aluminum at a Σ3 (112)[1-10] symmetrical tilt grain boundary in face-centered cubic iridium (1.38 solutes per nm² of boundary) was studied in RPBE (remark: the same calculation in r2SCAN missed its lab check), where its segregation energy at the most stable site, relative to the most stable site in bulk Ir (negative = bound) equals -0.08 eV.